Calculations on interstitial Ag in WO3 (P21/c) with DD-RSH-CAM (remark: a lower state may be missing; this method missed its lab check on levels) yield a ZPL (e⁻ capture at q = +2) of 2.78 eV, a reorganization energy for electron capture by the q = +2 defect of 1.33 eV, a mean phonon energy ħω for electron capture at q = +2 of 56 meV, a Huang–Rhys factor S (lower bound, electron capture, q = +2) of 23.9, a classical electron capture barrier for charge state +2 of 0.39 eV and an emission peak energy for radiative electron capture in charge state +2 of 1.45 eV.